1. intermetallic TiRu₅ (P6̄2m, hexagonal): rev-vdW-DF2 near-Fermi-level density of states (DOS, window half-width ≈ 0.2 eV) 1.232 states/eV per atom
2. intermetallic HfNbCr₄ (F4̄3m, cubic): v2-sregTM near-Fermi-level density of states (DOS, window half-width ≈ 0.2 eV) 0.607 states/eV per atom
3. intermetallic FeCo₄Mn (P6/mmm, hexagonal), +2.4% uniaxial strain parallel to [0001]: PBEsol+SOC (remark: doubtful) near-Fermi-level density of states (DOS, window half-width ≈ 0.2 eV) 0.983 states/eV per atom, max. atomic spin moment m_s 2.940 μB, largest magnitude of the atomic orbital moment μ_L 0.046 μB
4. Zr2CoIr3In2 (C222): PBEsol near-Fermi-level density of states (DOS, window half-width ≈ 0.2 eV) 0.313 states/eV per atom
5. strontium gallium aluminum silicide Sr₂Ga₃Al₄Si (P4̄m2, tetragonal): PBEsol near-Fermi-level density of states (DOS, window half-width ≈ 0.2 eV) 0.241 states/eV per atom
6. intermetallic ZrTiSn (P4/nmm, tetragonal): optB88-vdW near-Fermi-level density of states (DOS, window half-width ≈ 0.2 eV) 0.981 states/eV per atom
7. ZrTaSeTe3 (P3m1), -0.5% biaxial strain in the (0001) plane: rVV10 near-Fermi-level density of states (DOS, window half-width ≈ 0.2 eV) 0.543 states/eV per atom, elastic strain energy 0.478 meV per atom, mean in-plane stress σ_∥ (positive = tensile) -0.488 GPa
8. intermetallic ZrTa (P4/nmm, tetragonal): SOGGA near-Fermi-level density of states (DOS, window half-width ≈ 0.2 eV) 1.313 states/eV per atom, average band velocity magnitude at E_F 4.054 10⁵ m/s, G_VRH 50.11 GPa, Hill-averaged Young's modulus 133.3 GPa, elastic stiffness c11 207.6 GPa, elastic stiffness c12 89.40 GPa